r2SCAN+U shifted to the HSE06 gap predicts that monoclinic potassium iron oxide (K6Fe2O5) (Cm, monoclinic) has an onset of direct absorption at 1 per μm of 3.00 eV, a computed onset above band gap of 0.24 eV, an onset of direct absorption at 10 per μm of 3.55 eV, a direct absorption at 589 nm of 0.00 per μm and an efficiency of an ideal solar cell 0.5 μm thick by direct absorption of 4.7 %.

r2SCAN+rVV10 shifted to the HSE06 gap gives CaAg2(CO3)2 (P-3) an onset of direct absorption at 1 per μm of 4.83 eV, a computed onset above band gap of 0.89 eV, an onset of direct absorption at 10 per μm of 6.60 eV, a direct absorption at 589 nm of 0.00 per μm and an efficiency of an ideal solar cell 0.5 μm thick by direct absorption of 0.0 %.

r2SCAN shifted to the HSE06 gap gives orthorhombic magnesium cadmium sulfide (MgCd2S3) (Imm2, orthorhombic) an onset of direct absorption at 1 per μm of 2.84 eV, a computed onset above band gap of 0.06 eV, an onset of direct absorption at 10 per μm of 3.89 eV, a direct absorption at 589 nm of 0.00 per μm and an efficiency of an ideal solar cell 0.5 μm thick by direct absorption of 6.6 %.

r2SCAN+rVV10 shifted to the HSE06 gap gives monoclinic yttrium bismuth bromide (YBiBr6) (C2, monoclinic) an onset of direct absorption at 1 per μm of 4.43 eV, a computed onset above band gap of 0.04 eV, an onset of direct absorption at 10 per μm of 4.52 eV, a direct absorption at 589 nm of 0.00 per μm and an efficiency of an ideal solar cell 0.5 μm thick by direct absorption of 0.0 %.

r2SCAN shifted to the HSE06 gap predicts that BaCa2ZnF8 (P-1) has an onset of direct absorption at 1 per μm of 8.40 eV, a computed onset above band gap of 0.95 eV, an onset of direct absorption at 10 per μm of 9.04 eV, a direct absorption at 589 nm of 0.00 per μm and an efficiency of an ideal solar cell 0.5 μm thick by direct absorption of 0.0 %.

r2SCAN shifted to the HSE06 gap predicts that rhombohedral francium silver fluoride (FrAgF6) (R-3m, rhombohedral) has an onset of direct absorption at 1 per μm of 3.83 eV, a computed onset above band gap of 0.31 eV, an onset of direct absorption at 10 per μm of 3.99 eV, a direct absorption at 589 nm of 0.00 per μm and an efficiency of an ideal solar cell 0.5 μm thick by direct absorption of 0.2 %.

r2SCAN+rVV10 shifted to the HSE06 gap predicts that NaHAt (P-1) has an onset of direct absorption at 1 per μm of 4.16 eV, a computed onset above band gap of 0.03 eV, an onset of direct absorption at 10 per μm of 4.67 eV, a direct absorption at 589 nm of 0.00 per μm and an efficiency of an ideal solar cell 0.5 μm thick by direct absorption of 0.0 %.

r2SCAN shifted to the HSE06 gap predicts that rhombohedral protactinium neptunium nitride (Pa6NpN12) (R-3, rhombohedral) has an onset of direct absorption at 1 per μm of 2.91 eV, a computed onset above band gap of 0.10 eV, an onset of direct absorption at 10 per μm of 3.25 eV, a direct absorption at 589 nm of 0.00 per μm and an efficiency of an ideal solar cell 0.5 μm thick by direct absorption of 4.6 %.